Computed values

CCSD(T) with measured sublimation enthalpies gives the reaction MoO2Br2(g) + H2O(g) → Mo(s) + 3/2 O2(g) + 2 HBr(g) a ΔHr at 298 K of 7.13 eV.
CCSD(T) with measured sublimation enthalpies predicts that the reaction Ru(EtCp)2(g) + 28 N2O(g) → Ru(s) + 14 CO2(g) + 9 H2(g) + 28 N2(g) has a ΔHr at 298 K of -82.85 eV.
ωB97M-V with measured sublimation enthalpies gives the reaction Rh(CH2CHCH2)3(g) + 18 N2O(g) → Rh(s) + 9 CO2(g) + 15/2 H2(g) + 18 N2(g) (remark: this method missed its lab check) a ΔHr at 298 K of -55.43 eV.